DFT results

ZnO (P63mc) with Be on 2.78% of the Zn sites (1.2×10²¹ cm⁻³) (periodic array of neutral dopants, at the undoped r2SCAN lattice, no spin-orbit coupling) was studied in HSE06 on r²SCAN geometries (remark: not checked against measurements), where its ratio of free-carrier concentration in the host bands to dopant concentration equals 0.00, its calculated undoped host band gap equals 2.514 eV and its calculated minimum filled-to-empty band gap E_gap of the doped material across the Brillouin-zone sampling points equals 2.558 eV.
A substitutional vanadium impurity at the Ti site in C54 titanium disilicide was studied in PBEsol (remark: not checked against measurements), where its relaxation volume equals -4.4 Å³, its strain derivative of the formation energy under tensile biaxial strain in the (001) plane equals 66 meV/% and its slope of defect formation energy vs. axial tensile strain, uniaxial stress in the [100] direction equals 29 meV/%.
Within PBE0-D3(BJ)//ωB97X-D3(BJ), the gas-phase dissociative electron attachment e⁻ + ZnMe(NCO) → ZnMe + NCO⁻ (remark: not checked against measurements) is found to have a thermochemical reaction threshold ΔE(0 K) of 1.11 eV.
polar orthorhombic (Pca21) HfO₂ with Zr on 25% of the cation sites (stress-free, single Hf₂₄Zr₈O₆₄ special quasirandom structure, collective polarization reversal through the nonpolar tetragonal intermediate) was studied in PBEsol (remark: not checked against measurements), where its polarisation switching barrier equals 69.1 meV per formula unit, its relative energy of the reversed state (initial state = 0, dopants not redistributed) equals -0.1 meV per formula unit and its Ps along c (ΔP/2) equals 54.4 μC cm⁻².